DFT results

Calculations on a Zn dopant on a Pt site in Ti3Pt in Pm-3n (substitution level 1/8) with LDA yield a density of states N(E) averaged over approximately E_F ± 0.4 eV of 1.248 states/eV per atom.

With r2SCAN+D3(BJ), we obtain for a Cu dopant on a Ga site in GaAl5 in P-6m2 (substitution level 1/4) (remark: doubtful) a density of states N(E) averaged over approximately E_F ± 0.4 eV of 0.328 states/eV per atom.

With HISS, we obtain for WPt3 in P63/mmc a density of states N(E) averaged over approximately E_F ± 0.4 eV of 0.412 states/eV per atom.

With PBEsol, we obtain for a Sn dopant on a Sb site (next to 2 Au and 3 Se) in AuSb3Se3 in P21/m (substitution level 1/12) a density of states N(E) averaged over approximately E_F ± 0.4 eV of 0.354 states/eV per atom.

Calculations on a neutral Ir-on-Ga antisite (10-fold site) in ScIr2Ga4 in R-3m (cell size N_atoms = 49) with LAK yield a density of states N(E) averaged over approximately E_F ± 0.4 eV of 0.372 states/eV per atom.

Calculations on Nb2Co12P7 in P-6 with N12 yield a density of states N(E) averaged over approximately E_F ± 0.4 eV of 0.940 states/eV per atom, an electron spin polarization in an energy window around E_F of -11.02 % and a maximum atom-resolved spin moment of 0.481 Bohr magnetons.

With HSE06, we obtain for Sc3In5 in Cmmm a density of states N(E) averaged over approximately E_F ± 0.4 eV of 0.459 states/eV per atom.

Calculations on an O dopant on a N site (next to 3 Ca and 3 Zr) in Ca4Zr3TaN8 in R-3m (substitution level 1/16) with HSE06 yield a density of states N(E) averaged over approximately E_F ± 0.4 eV of 0.145 states/eV per atom.

Calculations on C54 TiSi2 in Fddd with vdW-DF2 yield a density of states N(E) averaged over approximately E_F ± 0.4 eV of 0.372 states/eV per atom.

Calculations on a Pt dopant on a W site in WAs2 in C2/m (with 8.33% platinum) with r²SCAN yield a density of states N(E) averaged over approximately E_F ± 0.4 eV of 0.363 states/eV per atom.

Calculations on Mo2V2S7Se in P3m1 with rVV10 yield a density of states N(E) averaged over approximately E_F ± 0.4 eV of 0.249 states/eV per atom, an electron spin polarization in an energy window around E_F of -34.81 % and a maximum atom-resolved spin moment of 0.785 Bohr magnetons.

Calculations on SrZnSb2 in P4/nmm with PBEsol (remark: doubtful) yield a density of states N(E) averaged over approximately E_F ± 0.4 eV of 0.184 states/eV per atom.

With LDA, we obtain for SrRhCoSi2 in I-4m2 a density of states N(E) averaged over approximately E_F ± 0.4 eV of 0.477 states/eV per atom.

With OFR2, we obtain for ScTiSnN in P63mc a density of states N(E) averaged over approximately E_F ± 0.4 eV of 0.512 states/eV per atom.

With r²SCAN, we obtain for a Mo dopant on a Ta site in ZrTaIr2Si2 in P21/m (substitution level 1/4) a density of states N(E) averaged over approximately E_F ± 0.4 eV of 0.439 states/eV per atom.

Calculations on a neutral Ni vacancy (next to 8 Al, 2 Ni and 4 Rh) in Rh3CoNi3Al7 in P1 (cell size N_atoms = 28) with HSE06 yield a density of states N(E) averaged over approximately E_F ± 0.4 eV of 0.235 states/eV per atom, an electron spin polarization in an energy window around E_F of 15.39 %, a total spin magnetic moment of the cell of 3.729 Bohr magnetons and a maximum atom-resolved spin moment of 1.560 Bohr magnetons.